| crystal | space group | system | functional | remark | energy relative to the P21/m order [meV/atom] |
|---|---|---|---|---|---|
| HfTi3Si4 | Pm | Pm order with 40% unlike pairs | DFT (LDA) | doubtful: it includes the strain energy of another functional's geometry | 0.039 |
| ZrTa$_{2}$C$_{3}$ | P2/m | - | DFT (PBE) | doubtful: it includes the strain energy of another functional's geometry | 16.03 |
| PtSTe | P2/m | Pm-type order, 67% pairs of dissimilar atoms | MACE-MPA-0 (machine-learned potential) | doubtful: it includes the strain energy of another functional's geometry | 5.049 |
| ordered Zr$_{0.25}$Ti$_{0.75}$Si | Pmc2$_{1}$ | Pmc21-type order, 30% pairs of dissimilar atoms | SevenNet-l3i5 (machine-learned potential) | - | 4.251 |
| Ta$_{3}$VC$_{4}$ | C2/m | R$\bar{3}$m-type ordering | DFT (LDA) | doubtful: it includes the strain energy of another functional's geometry | -1.928 |
| ordered PtS$_{0.5}$Se$_{1.5}$ | P$\bar{1}$ | - | DFT (LDA) | doubtful: it includes the strain energy of another functional's geometry | 1.223 |
| BiSbSeTe$_{2}$ | P2/m | - | PBE+D3(BJ) | - | 0.234 |